DFT results

| crystal | symmetry | system | theory | remark | result |
|---|---|---|---|---|---|
| Pd$_{3}$Ni(0001) | P6$_{3}$/mmc | 8.8-Å-thick slab | PET-OMat-S (machine-learned potential) | - | surface formation energy 1.33 J m-2 |
| Sc$_{2}$GeSe$_{4}$ | R3m | - | HSE12 | - | calculated widest DOS gap near the Fermi level E$_{F}$ 0.577 eV; calculated gap between the highest occupied and lowest unoccupied levels 0.577 eV |
| BeCdZnTe3 | P3m1 | neutral Te-on-Cd antisite, 24-atom cell | hybrid DFT (HSE06) | - | calculated widest DOS gap near the Fermi level E$_{F}$ 1.140 eV; calculated gap between the highest occupied and lowest unoccupied levels 1.140 eV |
| 2H-molybdenum(IV) selenide | - | substitutional sodium impurity at the molybdenum site, 1 out of 8 | HSE06+D3(BJ) | - | substitution energy 5.25 eV |
| double perovskite Ca$_{2}$FeOsO$_{6}$ | - | - | SOGGA | doubtful | maximum local spin moment 3.676 μB |
| HfPt$_{2}$S$_{3}$Se$_{3}$ | Cm | - | rVV10 | - | mean atomic volume 22.1 A^3/atom |
| CuIrS2 | P21/m | neutral Ir-on-S antisite (site 2 of 2), 32-atom cell, from the pure elements | DFT (r2SCAN) | doubtful: it includes the strain energy of another functional's geometry | energy of formation 3.93 eV |
| Sr$_{4}$Mg$_{2}$In$_{6}$Al$_{7}$Cd | C2 | near configuration | r²SCAN+rVV10 | doubtful | pair binding energy (negative = bound) 0.117 eV |
| Cu3SbTe4 | Fmm2 | - | SCAN+rVV10 | - | calculated E$_{g}$ 0.00 eV |
| Fe$_{7}$Co | Pmmm | neutral vacancy on the iron sublattice (site 1 of 5), Co-rich limit, 32-atom supercell | r²SCAN+rVV10 | doubtful: it includes the strain energy of another functional's geometry | energy of formation 2.03 eV |
| SrMg2As2 | P-3m1 | (10-11) surface, 10.1 Å film | hybrid DFT (HSE06) | - | calculated direct gap E$_{g}$,dir 2.168 eV |
| FeCo2Se4 | C2/m | - | PET-OMat-S (machine-learned potential) | - | mean atomic volume 16.9 A^3/atom |
| elpasolite Rb$_{2}$NaNiF$_{6}$ | - | substitutional platinum impurity at the nickel site, 1 out of 4 | vdW-DF | - | electronic density of states near the Fermi level (within about 0.4 eV) 0.352 states/eV per atom; DOS spin polarization near E$_{F}$ 15.46 %; total magnetization of the cell 4.345 μB; maximum local spin moment 1.173 μB |
| La$_{3}$N$_{2}$S | P$\bar{3}$m1 | neutral vacancy on the nitrogen sublattice, 24-site supercell | DFT (LDA) | - | electronic density of states near the Fermi level (within about 0.4 eV) 0.381 states/eV per atom |
| YZr$_{5}$Zn$_{6}$ | Immm | neutral zinc-on-zirconium antisite defect (site 2 of 3), supercell size: 24 atoms, reference: pure elements | hybrid DFT (HSE06) | doubtful: it includes the strain energy of another functional's geometry | energy of formation 0.89 eV |
| NbCo$_{2}$Al$_{3}$(110) | P4/mmm | 6.0-Å-thick slab | DFT (PBEsol) | - | work function 4.59 eV |